Calculated properties

Crystal, Symmetry, Functional, Result
Al1 Pd2, "Pnma, orthorhombic", PBEsol, formation energy from the elements -0.8 eV atom⁻¹
C15 TaV₂, "Fd3̄m, cubic", BLYP, magnetic moment 0.0 μB/atom